{"compound": "NbCr2MoN4", "space_group": "Pmm2", "method": "PW91", "average DOS within approximately ±0.2 eV of the Fermi level [states/eV per atom]": 0.499}
{"compound": "In2Al2PAs3", "space_group": "R3m", "system": "(11-20) in-plane biaxial strain of -1.6%", "method": "DFT-r2SCAN", "volume per atom [Å³/atom]": 19.7}
{"compound": "MoNb7N8", "space_group": "Pmmm", "method": "DFT-PBE", "average DOS within approximately ±0.4 eV of the Fermi level [states/eV per atom]": 0.522}
{"compound": "MnCoSSe", "system": "sheet", "method": "DFT (LDA)", "remark": "doubtful", "work function [eV]": 4.41}
{"compound": "GaAlS3", "space_group": "Cm", "method": "DFT-PBEsol", "mass density [g/cm^3]": 3.405, "average nearest-neighbor distance ⟨dNN⟩ [Å]": 2.292, "a-axis length [Å]": 15.36, "lattice parameter b [Å]": 3.605, "length of lattice vector c [Å]": 6.963, "conventional unit cell angle β [°]": 102.7}
{"compound": "ordered Ge0.5Si0.5O2", "space_group": "Cmmm", "system": "ε_[001] = +1%, uniaxial", "method": "HSE06@PBE", "theoretical lowest direct bandgap [eV]": 4.790}
{"compound": "K3Sb", "space_group": "P63/mmc", "system": "at 4.5 GPa", "method": "vdW-DF-cx", "remark": "without LO-TO splitting", "maximum zone-center phonon frequency (no LO-TO splitting) [cm-1]": 182}
{"compound": "HfNbCN", "space_group": "P3m1", "method": "PET-OMat-S (machine-learned potential)", "bulk modulus K [GPa]": 251}
{"compound": "GeSi5N8", "space_group": "I-4", "system": "at 4 GPa", "method": "PBE0@PBE", "theoretical E_gap [eV]": 5.97}
{"compound": "PdNiGe", "space_group": "P3m1", "system": "(0001) in-plane biaxial strain of +0.8%", "method": "DFT-PBE", "lattice strain perpendicular to the (0001) planes [%]": -1.815}
{"compound": "ordered HgSe0.5Te0.5", "space_group": "P3m1", "system": "ε_[11-20] = -1.2%, uniaxial", "method": "Stillinger-Weber (force field)", "volume per atom [Å³/atom]": 30.7}
{"compound": "BiNbO4", "space_group": "Cmmm", "method": "DFT-PBE", "harmonic mean of the directional hole effective masses [m_e]": 0.361}
{"compound": "Cd2Ge2N3Br3", "space_group": "R3", "system": "cell parameters taken from Cd2Ge2N3Cl3", "method": "DFT-HSE06", "theoretical E_gap [eV]": 1.12}
{"compound": "MoNi4", "space_group": "I4/m", "system": "(001) in-plane biaxial strain of +0.5%", "method": "DFT-PBE", "average DOS within approximately ±0.2 eV of the Fermi level [states/eV per atom]": 1.057, "strain energy [meV/atom]": 0.348, "half-trace of the in-plane stress tensor (compression negative) [GPa]": 1.197}
{"compound": "Rh2ZnGe3", "space_group": "Fmm2", "method": "DFT-PBE", "average DOS within approximately ±0.2 eV of the Fermi level [states/eV per atom]": 0.467}
{"compound": "NbVO5", "space_group": "Cm", "system": "at 8 GPa", "method": "DFT-PBE", "electron effective mass [m_e]": 1.24}
{"compound": "AlB2N2P", "space_group": "Imm2", "system": "(001) in-plane biaxial strain of -3.6%", "method": "PBE+D3(BJ)", "average DOS within approximately ±0.2 eV of the Fermi level [states/eV per atom]": 0.104}
{"compound": "Li6SnWS8", "space_group": "P-42m", "method": "DFT-HSE06", "remark": "doubtful: the step to a band edge, which was taken from another method's bands, may not hold here", "theoretical E_gap [eV]": 0.69}
{"compound": "LiF2H", "space_group": "R-3m", "system": "-2% biaxial strain in the (0001) plane", "method": "SCAN", "volume per atom [Å³/atom]": 7.8}
{"compound": "In3PAs2", "space_group": "I-4m2", "system": "(001) in-plane biaxial strain of +1.5%", "method": "SevenNet-l3i5 (machine-learned potential)", "strain energy [meV/atom]": 2.962, "half-trace of the in-plane stress tensor (compression negative) [GPa]": 1.097}
{"compound": "Sc2GaAlO6", "space_group": "R3", "system": "(0001) in-plane biaxial strain of +1.5%", "method": "DFT (LDA)", "remark": "doubtful", "harmonic mean of the directional hole effective masses [m_e]": 1.145}
{"compound": "CoNi4Si10", "space_group": "R-3m", "method": "MACE-MPA-0 (machine-learned potential)", "remark": "without LO-TO splitting", "maximum zone-center phonon frequency (no LO-TO splitting) [cm-1]": 345}
{"compound": "ZnAl2P2I2", "space_group": "C2", "method": "DFT-PBE", "harmonic mean of the directional hole effective masses [m_e]": 0.739}
{"compound": "ordered CdS0.75Se0.25", "space_group": "Cm", "system": "at 6 GPa", "method": "Stillinger-Weber (force field)", "volume per atom [Å³/atom]": 23.3}
{"compound": "Mn3PtNi2Sb3", "space_group": "P3m1", "method": "DFT-PBE", "net spin moment [μ_B/atom]": 1.33}
{"compound": "BaPbZr2O6", "space_group": "Amm2", "system": "at 6 GPa", "method": "DFT-r2SCAN", "electron effective mass [m_e]": 0.63}
{"compound": "Be3CdS3Se", "space_group": "R3m", "method": "DFT-PBEsol", "remark": "without LO-TO splitting", "maximum zone-center phonon frequency (no LO-TO splitting) [cm-1]": 617}
{"compound": "ordered HgS0.2Se0.8", "space_group": "R3m", "method": "DFT (LDA)", "formation energy from the elements [eV/atom]": -0.21}
{"compound": "SbBPAs", "space_group": "R3m", "method": "HSEsol+SOC", "theoretical E_gap [eV]": 0.00}
{"compound": "Ti2VC3", "space_group": "I4/mmm", "method": "MACE-MPA-0 (machine-learned potential)", "formation energy from the elements [eV/atom]": -0.75}
{"compound": "WVSe4", "space_group": "P-6m2", "method": "LAK", "average DOS within approximately ±0.2 eV of the Fermi level [states/eV per atom]": 0.090, "degree of spin polarisation around EF [%]": -43.43, "largest on-site spin moment [μB]": 1.105}
{"compound": "KCrBr3", "space_group": "Pm-3m", "method": "DFT-r2SCAN", "net spin moment [μ_B/atom]": 0.80}